Simulation summary

## Pd (space group Fm-3m), interstitial Ar, most stable site, Ar takes a site of Pd and pushes that atom out, Ar next to 13 Pd, host Pd displaced off the lattice sites
r²SCAN results
remark: run without spin, though r2SCAN would give the crystal moments
net Bader charge of argon: -0.06 e
V_Bader(Ar): 15.3 Å3